| Crystal | Symmetry | Case | Method | Work function [eV] |
|---|---|---|---|---|
| CoSn2 | I4/mcm | (101) surface | r2SCAN | 4.3 |